Calculated properties

cubic spinel CoFe$_{2}$O$_{4}$, start: r²SCAN+U / spin-polarised G0W0@r2SCAN+U / lowest empty d level relative to the conduction band minimum (G0W0 on top of r²SCAN+U) 0.00 eV